Computed values

N on O's site in amorphous In-Ga oxide (In:Ga = 1:1) (mean over 3 sites with 2 In + 1 Ga around the replaced O) was studied in HSE06 (remark: a learned potential made the glass; not checked against measurements, and a related check on crystals missed), where its reaction energy of filling the O vacancy (negative if favourable) (from ½N2, charge +2 when empty and -1 when filled, Fermi level at the conduction band minimum) equals 0.39 eV. one F atom replacing one O atom in a-InGaZnO4 at a reduced density of 5.24 g/cm³ (on a host O site, original nearest neighbours Ga (1.80 Å), Ga (1.87 Å) and Zn (1.95 Å)) was studied in HISS (remark: a learned potential made the glass; not checked against measurements; one site in one model), where its reaction energy of filling the O vacancy (negative if favourable) (from ½F2, charge 0 when empty and +1 when filled, Fermi level at the conduction band minimum) equals -4.28 eV and its reaction energy of filling the O vacancy (negative if favourable) (from ½F2, charge +2 when empty and +1 when filled, Fermi level at the conduction band minimum) equals -4.52 eV. Within HISS, nitrogen substituting for oxygen in amorphous indium gallium oxide with In:Ga = 3:1 (O site originally coordinated by four In atoms at 2.15, 2.16, 2.17 and 2.21 Å) (remark: a learned potential made the glass; not checked against measurements, and a related check on crystals missed; one site in one model) is found to have a reaction energy of filling the O vacancy (negative if favourable) (from ½N2, charge 0 when empty and -1 when filled, Fermi level at the conduction band minimum) of -0.89 eV and a reaction energy of filling the O vacancy (negative if favourable) (from ½N2, charge +2 when empty and -1 when filled, Fermi level at the conduction band minimum) of -1.51 eV. the O-site F dopant in amorphous InGaZnO (In/Ga/Zn = 1/3/2) (O site with d(O–Ga) = 1.85 Å and d(O–In) = 2.09, 2.09 Å in the defect-free cell) was studied in r2SCAN (remark: a learned potential made the glass; not checked against measurements; one site in one model), where its reaction energy of filling the O vacancy (negative if favourable) (from ½F2, charge 0 when empty and +1 when filled, Fermi level at the conduction band minimum) equals -4.37 eV and its reaction energy of filling the O vacancy (negative if favourable) (from ½F2, charge +2 when empty and +1 when filled, Fermi level at the conduction band minimum) equals -4.12 eV. Within HSE06 (relaxed in HSE06), nitrogen substituting for oxygen in amorphous gallium zinc oxide with Ga:Zn = 5:1 (on a host O site, original nearest neighbours Ga (1.81 Å), Ga (1.84 Å) and Zn (2.08 Å)) (remark: a learned potential made the glass; not checked against measurements, and a related check on crystals missed; one site in one model) is found to have a reaction energy of filling the O vacancy (negative if favourable) (from ½N2, charge 0 when empty and -1 when filled, Fermi level at the conduction band minimum) of -0.33 eV and a reaction energy of filling the O vacancy (negative if favourable) (from ½N2, charge +2 when empty and -1 when filled, Fermi level at the conduction band minimum) of -1.75 eV. the O-site F dopant in amorphous InGaZnO (In/Ga/Zn = 2/1/2) (site-averaged) was studied in DD-PBE0 (remark: a learned potential made the glass; not checked against measurements; the sites that gave a value needn't be typical), where its reaction energy of filling the O vacancy (negative if favourable) (from ½F2, charge 0 when empty and +1 when filled, Fermi level at the conduction band minimum) equals -4.16 eV. Within HSE06, the O-site Cl dopant in amorphous InGaZnO (In/Ga/Zn = 5/1/6) (on a host O site, original nearest neighbours Zn (1.90 Å), Zn (1.93 Å) and In (2.09 Å)) (remark: a learned potential made the glass; not checked against measurements; one site in one model; includes a lasting rearrangement of the glass) is found to have a reaction energy of filling the O vacancy (negative if favourable) (from ½Cl2, charge 0 when empty and +1 when filled, Fermi level at the conduction band minimum) of -2.14 eV and a reaction energy of filling the O vacancy (negative if favourable) (from ½Cl2, charge +2 when empty and +1 when filled, Fermi level at the conduction band minimum) of -1.81 eV. Within HSE06, the O-site N dopant in amorphous InGaZnO (In/Ga/Zn = 1/4/1) (O site originally coordinated by three Ga at 1.85, 1.90 and 2.13 Å and one Zn at 2.20 Å) (remark: a learned potential made the glass; not checked against measurements, and a related check on crystals missed; one site in one model) is found to have a reaction energy of filling the O vacancy (negative if favourable) (from ½N2, charge 0 when empty and -1 when filled, Fermi level at the conduction band minimum) of -0.17 eV and a reaction energy of filling the O vacancy (negative if favourable) (from ½N2, charge +2 when empty and -1 when filled, Fermi level at the conduction band minimum) of -0.35 eV.